DFT results

gaseous BBr3(C2H4) by PBE0-D3(BJ) → B-Br internuclear separation (center-ligand) 1.897 angstrom, B-C internuclear separation (center-ligand) 3.514 angstrom, IAO atomic charge at the B centre -0.04 e, q_Bader(B), central atom 1.68 e
a-GaZnO (Ga:Zn = 5:1), Ga atom (bonded to 4 O; 3.09 Å from the defect) at an O vacancy (charge +2; the missing O was bonded to 2 Ga and 1 Zn; nearest metals Ga at 2.0 Å, Zn at 2.4 Å, Ga at 2.9 Å, Ga at 3.0 Å and Ga at 3.1 Å) by HSE06 on r2SCAN geometries (remark: such values missed their lab check; a learned potential made the glass; includes a lasting rearrangement of the glass) → C_Q (e²qQ/h) of ⁷¹Ga 19.3 MHz
elementary step Al(N(CH₃)₂)Br₂* → Al(N(CH₃)₂)Br* + Br* over γ-TiAl(110) with Al termination by rev-vdW-DF2 (remark: this method missed its lab check) → reaction barrier measured from the adsorbed reactant 0.15 eV, apparent activation barrier, referenced to the gas-phase reactant -2.36 eV
Rh(CH₂CHCH₂)₂(CH₂CHCH)* fragmentation step giving Rh(CH₂CHCH₂)₂* + CH₂CHCH* on an Rh(111) slab by harmonic transition-state theory on r2SCAN+rVV10//rev-vdW-DF2 (remark: the same calculation in rev-vdW-DF2 missed its lab check on barriers; the saddle has no imaginary mode on a rigid slab; the slab's lower magnetic state isn't used) → log10 k_fwd (s⁻¹) at 200 °C 11.6, log10 k_fwd (s⁻¹) at 300 °C 11.9, log10 k_fwd (s⁻¹) at 400 °C 12.1, log10 of the reverse rate constant in s⁻¹ at 300 °C, per site at unit coverages 9.4
an extra Cu atom in amorphous SiO2 of ordinary density, built by bond switching, mean over cells' lowest sites by r2SCAN+rVV10 on r2SCAN geometries (remark: not checked against measurements; the glass is a bond-switching model) → ε(2+/+) − Ev 0.50 eV, ε(+/−) − Ev 4.29 eV
pristine anatase TiO₂(101), ordered monolayer of the phosphonic acid C8H19O3P (R-PO(OH)2 → RPO3H* + H*, R = octyl, H* on a surface anion), 2.58 molecules/nm², 1 per cell by rev-vdW-DF2 (remark: this kind of calculation missed its lab check; such tilts were far too large) → chain tilt angle from the surface normal 65 °
gas-phase reaction GeMeCl3 → GeCl3 + Me by PBE0-D3(BJ) → reactant Ge-C distance to the leaving group 1.919 angstrom, Σ(Wiberg-Mayer bond orders) to the leaving ligand 0.90, relaxed force constant of the cleaved bond, before cleavage 278 N/m, net Bader charge on the leaving group in the reactant -0.24 e, vertical bond dissociation energy, electronic energy only 361 kJ/mol
gaseous TiCp(OH)2, name: (cyclopentadienyl)dihydroxotitanium by ωB97M-V//ωB97X-D3(BJ) → titanium 3d content of the orbital vacated by vertical electron removal 84 %, titanium 4s content of the orbital vacated by vertical electron removal 8 %, hole-orbital weight outside the occupied free-atom shells (vertical ionization) 5 %, rms radius of the hole orbital for vertical ionization 1.2 angstrom
sinoite (Si₂N₂O), Ti_Si, charge -1, spin 1/2, about C1 symmetry, nucleus: Si with 1 O at 1.64 Å and 3 N at 1.67 to 1.74 Å, 3.09 Å from the atom with the most spin by DFT-HSE06 → N↑ − N↓ in the atom's Voronoi cell 0.009 electrons, atomic s spin population ρs (PAW sphere) 0.003 electrons, p contribution to the site's PAW-sphere spin magnetisation 0.004 electrons, d-projected spin magnetization within the atom's PAW sphere 0.001 electrons
AlCl₃ adsorbed on 4H-SiC(0001) with monolayer OH termination of the top Si atoms, coverage 1.02 × 10¹⁴ cm⁻², molecular state by ωB97M-V//r2SCAN+rVV10 (remark: not checked against measurements; an idealized termination; counts from the monomer, though the vapour can be largely dimers) → adsorption energy (negative if bound) -1.74 eV
Si(100)-(2×1), with one H on each dimer atom, then modified (H replaced by F: 0.8 per nm²), recoil ejection of F from the surface, kick along the outward normal to the F atom, which has 1 F-Si bond to the surface and is outermost, 1.18 nm² cell at 0 K by HSE06 on r2SCAN geometries (remark: the same calculation in r2SCAN missed its lab check on differences between elements' cohesive energies) → unrelaxed removal energy of neutral F (all atoms fixed) 5.72 eV
the gas-phase reaction Ti(OEt)4 + NH3 → Ti(NH2)(OEt)3 + EtOH by transition-state theory on CCSD(T)//PBE0-D3(BJ) (remark: not checked against measurements; the saddle lies below the separated products; the barrier from the reactants' complex may be much higher) → lg(k′/s⁻¹) at 200 °C and 100 Pa coreactant partial pressure, pseudo-first-order -4.0, lg(k′/s⁻¹) at 300 °C and 100 Pa coreactant partial pressure, pseudo-first-order -2.9, lg(k′/s⁻¹) at 400 °C and 100 Pa coreactant partial pressure, pseudo-first-order -2.1